At the rev-vdW-DF2//r2SCAN+rVV10 level, the etch step (*O)2SiF2 + CF4(g) → (*O)SiF3 + *OCF3 (CF4 breaking the Si-O back bond; once the site has reacted with 1 HF) on amorphous SiO2 with a surface F coverage of 4.1 nm⁻² (at the Si atom initially bonded to two F (1.56, 1.57 Å) and two O (1.60, 1.60 Å), 1.60 Å bond cleaved, 1.45 nm² surface cell) (remark: not checked against measurements; one patch of a glass that a learned potential made; one site of one small amorphous model; the surface is metastable, as it has a lower form) shows a pre-reaction adsorption energy (negative = favorable) of -0.22 eV, an E(product) − E(separated reactants) of -0.23 eV and a reaction energy from separated reactants to product at the most favorable site found of -0.41 eV.
According to HSE06-D3(BJ)//r2SCAN+rVV10, the etch step (*Ge)2(*GeH)Ge• + HCl(g) → (*Ge)2(*GeH)GeCl + H(g) (the dangling bond taking Cl from HCl) on (2×1) Ge(100) with one hydrogen atom chemisorbed on each atom of the surface dimers (1.28 nm² slab model) (remark: not checked against measurements) has a pre-reaction adsorption energy (negative = favorable) of -0.27 eV, a reaction energy ΔEr (free reactants → free products) of 0.72 eV, a relative energy of the adsorbed product state (separated reactants = 0) of 0.74 eV and a desorption energy of the gas-phase product of -0.02 eV.
At the r2SCAN+rVV10 level, the etch step (*N)SiF3 + FNO(g) → *N(NO) + SiF4(g) (FNO breaking the last Si-N back bond; once the site has reacted with 2 HF) on β-Si3N4(0001) with NH2 and NH coverages of 6.0 and 6.0 nm⁻² (1.50 nm² slab model) (remark: not checked against measurements) shows a pre-reaction adsorption energy (negative = favorable) of -0.60 eV, a reaction energy ΔEr (free reactants → free products) of -1.25 eV, an energy of the separated products relative to the separated reactants for the best site found of -1.35 eV, a relative energy of the adsorbed product state (separated reactants = 0) of -1.53 eV and a desorption energy of the gas-phase product of 0.28 eV.
At the HSE06-D3(BJ)//r2SCAN+rVV10 level, the etch step (*Si)(*SiH)2SiI + I2(g) → (*Si)(*SiH)SiI2 + *SiHI (I2 breaking the Si-Si chain bond) on Si(110):H (1 H per top Si) (1.25 nm² slab model) (remark: not checked against measurements) shows a pre-reaction adsorption energy (negative = favorable) of -0.55 eV, an E(product) − E(separated reactants) of 1.09 eV and a reaction energy from separated reactants to product at the most favorable site found of 0.48 eV.